{"formula": "In3As2P", "sg": "#36", "xc": "r²SCAN+rVV10", "B0 [GPa]": 63}
{"formula": "Cu2Pb2Tl2GeSiO8", "sg": "#2", "xc": "r²SCAN+U", "B0 [GPa]": 19}
{"formula": "Ta3Nb", "sg": "Pm-3n", "xc": "r2SCAN", "B0 [GPa]": 194}
{"formula": "chromium iron boride (CrFe2B12)", "sg": "#58", "xc": "r2SCAN", "B0 [GPa]": 276}
{"formula": "strontium lanthanum bismuth oxide (SrLa2Bi2O2)", "sg": "#139", "xc": "r2SCAN", "B0 [GPa]": 51}
{"formula": "yttrium indium boride (Y2InB2)", "sg": "#187", "xc": "r2SCAN", "B0 [GPa]": 91}
{"formula": "potassium barium niobium oxide (KBa2Nb4O12)", "sg": "#139", "xc": "r2SCAN", "B0 [GPa]": 195}
{"formula": "Ti4FeSb2", "sg": "I4/mcm", "xc": "r2SCAN", "B0 [GPa]": 93}
{"formula": "Ac4AsS3", "sg": "#12", "xc": "r2SCAN", "B0 [GPa]": 73}
{"formula": "Na8SrCaFe6P8O32", "sg": "#2", "xc": "r²SCAN+U", "B0 [GPa]": 78}
{"formula": "Mn3Al18C11", "sg": "P2/c", "xc": "r2SCAN", "B0 [GPa]": 142}
{"formula": "InZn3PS3", "sg": "#160", "xc": "r²SCAN+rVV10", "B0 [GPa]": 75}
{"formula": "Zr3N4", "sg": "Cmmm", "xc": "r2SCAN", "B0 [GPa]": 197, "lab value": "Zr3N4 (cubic, I-43d): bulk modulus 224 GPa"}
{"formula": "Ni2AgTeO6", "sg": "#1", "xc": "r²SCAN+U", "B0 [GPa]": 154}
{"formula": "intermetallic Sc4Pt3AuHg4", "sg": "#99", "xc": "r2SCAN", "B0 [GPa]": 120}
{"formula": "strontium mercury oxide (SrHgO2)", "sg": "#166", "xc": "r²SCAN+rVV10", "B0 [GPa]": 66}